Calculated properties

Task: estimate the r²SCAN+D3(BJ)-ATM result for C<sub>22</sub>H<sub>17</sub>N in C2, no. 5 (at 1 GPa).
Answer: calculated band gap 2.92 eV

Task: estimate the rVV10 result for Ag<sub>8</sub>CuSn<sub>3</sub> in P3m1, no. 156 (at 1 GPa).
Answer: calculated band gap 0.00 eV

Task: estimate the r²SCAN+SOC result for CsCl-type MnPd (remark: not the ground state).
Answer: calculated band gap 0.00 eV
When MnPd (P4/mmm) is measured, the band gap is 0 eV (metallic, no gap).

Task: estimate the HSE06 hybrid DFT result for CdSSn in P3m1, no. 156 (+2.4% equibiaxial strain in (0001), other strain components zero).
Answer: calculated band gap 0.00 eV

Q: What does DFT (PBEsol) give for As<sub>5</sub>Ga<sub>6</sub>Sb in Pm, no. 6?
A: The calculated band gap is 0.00 eV.

Task: estimate the HSE06+D3(BJ) result for C6H6IN in P21/m.
Answer: calculated band gap 4.59 eV

Task: estimate the PBEsol+DMFT result for PdSe<sub>2</sub>Zr<sub>6</sub> in P-62m, no. 189.
Answer: calculated band gap 0.00 eV

Task: estimate the DFT (PBEsol) result for K2O in P42/mnm.
Answer: calculated band gap 0.70 eV